CsCl-type CoAl, Si_{Al}, 1 in 16 | rev-vdW-DF2 | DOS near E_F (about ±0.4 eV) 0.562 states/eV per atom
Ni7Al3 (C2/m), (010) surface, 3.6 Å film | WC | DOS near E_F (about ±0.2 eV) 1.090 states/eV per atom
Hf3CuGa3 (C2/m, No. 12) | r2SCAN | lattice parameter a 9.971 Å | lattice constant b 3.970 Å | unit-cell parameter c 13.03 Å | cell angle beta (conventional cell) 109.3 deg
Ca2Pd7GaP3 (I-4m2), neutral Pd-on-P antisite (4-fold site), 26-atom cell | r2SCAN | DOS near E_F (about ±0.4 eV) 0.401 states/eV per atom
Zr4C3P (R-3m, No. 166) | PBEsol | volume per atom 14 A^3/atom
kieserite-type H2MnSeO5, neutral V_{Mn}, 36-atom cell | LDA (remark: not the ground state) | total magnetization of the cell 13 Bohr magnetons | largest local magnetic moment (spin contribution) 4.620 Bohr magnetons
V2PtSi2(100) surface (P4/mbm, No. 127), 9.3 Å film | vdW-DF3-opt2 | E_surf 2.5 J/m^2
SnGeSeTe (Cc, No. 9) | LDA (remark: doubtful: the gap is so narrow that the bands may be crossed or inverted) | calculated direct band gap 0.141 eV